First-principles data

K24Bi7AuCl48 (space group P-1)
functional: HSEsol
computed band gap with spin-orbit coupling: 1.89 eV
density: 2.84 g/cm³
energy above competing phases: 23 meV/atom

In<sub>11</sub>Ga<sub>12</sub>Ge<sub>2</sub>P<sub>23</sub> (space group #6)
functional: r2SCANh
computed band gap with spin-orbit coupling: 0.96 eV
density: 4.51 g/cm³
energy above competing phases: 59 meV/atom

Sc<sub>16</sub>PoTe<sub>8</sub>S<sub>15</sub> (space group #35)
functional: HSE
computed band gap with spin-orbit coupling: 1.36 eV
density: 3.97 g/cm³
energy above competing phases: 42 meV/atom

Zn<sub>7</sub>Be<sub>24</sub>GeTe<sub>32</sub> (space group #160)
functional: r2SCANh
computed band gap with spin-orbit coupling: 2.10 eV
density: 5.20 g/cm³
energy above competing phases: 45 meV/atom

Zn3Be8GaTe12 (space group P1)
functional: r2SCANh
computed band gap with spin-orbit coupling: 1.00 eV
density: 5.25 g/cm³
energy above competing phases: 64 meV/atom

Tl<sub>3</sub>NbO<sub>4</sub> (space group #31)
functional: HSE
computed band gap with spin-orbit coupling: 2.85 eV
energy above competing phases: 25 meV/atom

Ca7Pb2Ge7F48 (space group R3)
functional: HSE
computed band gap with spin-orbit coupling: 4.79 eV

PbMg<sub>4</sub>Zn<sub>14</sub>Sn<sub>3</sub>Te<sub>2</sub>O<sub>32</sub> (space group #5)
functional: HSE
computed band gap with spin-orbit coupling: 3.04 eV
density: 6.07 g/cm³

Mg14Cd6Zn14TeSe35 (space group Cm)
functional: HSEsol
computed band gap with spin-orbit coupling: 1.75 eV
density: 4.58 g/cm³
energy above competing phases: 47 meV/atom

(NH<sub>4</sub>)<sub>4</sub>Rb<sub>4</sub>NaCd<sub>6</sub>InF<sub>24</sub> (space group #2)
functional: HSE
computed band gap with spin-orbit coupling: 5.28 eV

Be<sub>8</sub>Ge<sub>8</sub>BiP<sub>15</sub> (space group #1)
functional: r2SCANh
computed band gap with spin-orbit coupling: 1.00 eV
energy above competing phases: 40 meV/atom

Ga8SbAs7 (space group R3m)
functional: HSE
computed band gap with spin-orbit coupling: 0.18 eV

Mn<sub>15</sub>IrO<sub>48</sub>Cl<sub>16</sub> (space group #6)
functional: HSE06+D3
computed band gap with spin-orbit coupling: 1.98 eV
density: 2.74 g/cm³

Ag16Mg7PdSi8Se32 (space group P1)
functional: HSEsol
computed band gap with spin-orbit coupling: 0.69 eV
density: 5.08 g/cm³
energy above competing phases: 49 meV/atom

K<sub>8</sub>Mg<sub>7</sub>InOF<sub>23</sub> (space group #99)
functional: HSE
computed band gap with spin-orbit coupling: 6.02 eV

PbGd<sub>12</sub>In<sub>3</sub>O<sub>24</sub> (space group #148)
functional: HSE
computed band gap with spin-orbit coupling: 1.11 eV